First-principles data

ZrVS2Se2 (space group Pm), 2D form, thickness of 2 layers | PBE+D3(BJ) | density of states within about 0.2 eV of the Fermi energy: 0.483 states/eV per atom | degree of spin polarisation around EF: 78.29 % | maximum spin magnetic moment on a single atom: 1.125 μB
ZrN, film with its surfaces parallel to the (10-10) planes, roughly 8 Å in thickness, outermost Zr sites occupied by Ti | PBEsol | density of states within about 0.2 eV of the Fermi energy: 0.366 states/eV per atom